Calculated properties

HSE run on 4H-SiC (space group #186), Pt interstitial, 4H polytype, charge +1, spin 1/2, about C1 symmetry, nucleus: Si with 4 C at 1.85 to 1.93 Å and 1 Pt at 2.53 Å, 1.87 Å from the atom with the most spin (remark: the isotropic part lacks core polarization) finished: ²⁹Si a_iso = 15.4 MHz, b(²⁹Si) (A∥ = a + 2b) = 0.81 MHz